First-principles data

Mn4Se3Te, two-dimensional structure, +0.75% uniaxial strain along a shortest lattice vector by DFT (PBEsol) (remark: doubtful) -> E_vac − E_F 4.2 eV
NbSSe, two-dimensional structure by DFT (PBE) (remark: doubtful) -> E_vac − E_F 6.0 eV
GaSb, two-dimensional structure by DFT (r2SCAN) (remark: doubtful) -> E_vac − E_F 5.1 eV
FeS, two-dimensional structure by DFT (r2SCAN) -> E_vac − E_F 4.9 eV
Hf3VSe8, sheet by DFT (PBEsol) (remark: doubtful) -> E_vac − E_F 5.2 eV
ReSSe, two-dimensional structure by rSCAN (remark: doubtful) -> E_vac − E_F 4.5 eV
SnSSe, sheet by PBEsol+SOC (remark: doubtful) -> E_vac − E_F 5.4 eV
HfVS2Se2, two-dimensional structure, +2% uniaxial strain along a shortest lattice vector, other dimensions held by PW91 (remark: doubtful) -> E_vac − E_F 5.5 eV